Computed values

Crystal & Space group & System & Method & Remark & εs \\
\hline
Fr2NbSeCl5 & I4mm & uniaxial strain ε = +1.5% along [001] & GGA-PBEsol & - & 7 \\
Na2AgTlCl6 & R3 & - & GGA-PBEsol & doubtful & 10 \\